Simulation summary

compound  symmetry  system  method  remark  electron band mass [m0]
Pb3HfZrTiO9  P3m1  -  r²SCAN  doubtful  1.54
Ga8TeSe7  P3m1  -2.4% biaxial strain in the (0001) plane  PBEsol+D3  -  0.34
ordered W0.5Mo0.5Te2  P-6m2  -  WC  -  0.46
ordered RbCl0.8I0.2  P4/mmm  -  r²SCAN  -  0.44